With PBEsol on HSE06 geometries, we obtain for a complex of boron-site magnesium and nitrogen-site carbon in c-boron nitride (charge +1, spin 1/2, about C1 symmetry, nucleus: N with 4 B at 1.55 to 1.57 Å, 2.39 Å from the atom with the most spin) (remark: probably depends on the cell's size) an isotropic ¹⁴N hfcc of 2.81 MHz, a ¹⁴N anisotropic hyperfine constant b (A∥ = a + 2b) of 2.84 MHz, a ¹⁴N quadrupole coupling constant e²qQ/h of 0.27 MHz and a spin density integrated over the atom's Voronoi cell of 0.045 electrons. With HSE06, we obtain for a complex of silicon-site magnesium and nitrogen-site carbon in beta-silicon nitride [P6₃/m] (charge 0, spin 1/2, on the N site with 3 Si at a mean 1.73 Å, about C1 symmetry, nucleus: N with 3 Si at 1.73 to 1.74 Å, 2.75 Å from the atom with the most spin) an isotropic ¹⁴N hfcc of 9.98 MHz, a ¹⁴N anisotropic hyperfine constant b (A∥ = a + 2b) of 2.93 MHz, a ¹⁴N quadrupole coupling constant e²qQ/h of -2.15 MHz, an EFG asymmetry parameter η of 0.11, a spin density integrated over the atom's Voronoi cell of 0.052 electrons and an integrated s spin density inside the atomic PAW sphere of 0.004 electrons. Calculations on a complex of aluminum-site magnesium and aluminum-site magnesium in w-aluminum nitride (charge -1, spin 1/2, about Cs symmetry, nucleus: N with 2 Al at 1.86 Å and 2 Mg at 2.07 to 2.14 Å, with the most spin) with PBEsol on HSE06 geometries yield an isotropic ¹⁴N hfcc of 9.99 MHz, a ¹⁴N anisotropic hyperfine constant b (A∥ = a + 2b) of 23.2 MHz, a ¹⁴N quadrupole coupling constant e²qQ/h of 3.98 MHz and a spin density integrated over the atom's Voronoi cell of 0.503 electrons. Calculations on Cd on Ga's site next to Zn on Ga's site in wurtzite GaN [P63mc] (charge 0, spin 1, about C1 symmetry, nucleus: N with 3 Ga at 1.94 to 1.95 Å and 1 Cd at 2.23 Å, 3.57 Å from the atom with the most spin) with DD-PBE0 on HSE06 geometries yield an isotropic ¹⁴N hfcc of 6.86 MHz, a ¹⁴N anisotropic hyperfine constant b (A∥ = a + 2b) of 9.86 MHz, a ¹⁴N quadrupole coupling constant e²qQ/h of 2.54 MHz and a spin density integrated over the atom's Voronoi cell of 0.417 electrons.